{"formula": "amorphous In-Ga oxide (In:Ga = 1:5)", "case": "Ga atom (bonded to 6 O at 1.91 to 2.24 Å), defect-free, quenched sample 2", "xc": "HSE06 on r2SCAN geometries", "remark": "such values missed their lab check; a learned potential made the glass", "⁷¹Ga quadrupolar coupling constant C_Q [MHz]": -12.0}